First-principles data

formula	symmetry	theory	shear modulus [GPa]	Young's modulus E [GPa]	Poisson's coefficient ν	density ρ [g/cm^3]	bulk modulus of elasticity [GPa]	universal anisotropy factor A_U
K5CuSb2	R-3m	r2SCAN+rVV10	6.0	16.2	0.35	2.99	18.5	13